Computed values

With DFT (LDA), we obtain for orthorhombic Hg$_{2}$MgS$_{2}$Te$_{2}$Zn (Fmm2) an energy of mixing from MgHg2ZnS4 and MgHg2ZnTe4 in the I-42m structure of 42.73 meV/atom.